First-principles data

Calculations on Sc2AsO [R-3m] with r²SCAN yield an elastic stiffness constant C11 of 189 GPa, an elastic stiffness constant C12 of 84.8 GPa, an elastic stiffness constant C13 of 83.9 GPa, an elastic stiffness constant C33 of 213 GPa, an elastic stiffness constant C44 of 92.8 GPa and an elastic stiffness constant C14 of -8.3 GPa. Calculations on ScCu6Zn6 intermetallic [Immm, no. 71] with r²SCAN yield a reflectance at 450 nm of 54 %, a reflectance at 550 nm of 68 %, a reflectance at 633 nm of 75 % and a reflectance at 650 nm of 76 %.